DFT results

| formula | symmetry | theory | remark | volume per atom [Å³/atom] |
|---|---|---|---|---|
| RuTiSr₂O₆ | P4/mmm | r2SCAN | doubtful | 12.0 |